NiCuSb2 (P-3m1), (11-20) facet, 8.1 Å film by DFT-PBEsol -> surface energy γ 0.95 J/m^2
TiTa2 (I4/mmm), (110) facet, 13.9 Å film by DFT-HSE06 -> average DOS within approximately ±0.2 eV of the Fermi level 1.131 states/eV per atom